* additional manganese atom in the amorphous HfO$_2$ matrix, charge state +2, averaged over the lowest-energy site in each cell: DFT (r2SCAN) (remark: this method missed its lab check; a learned potential made the glass) nearest-neighbor distance of Mn 1.97 Å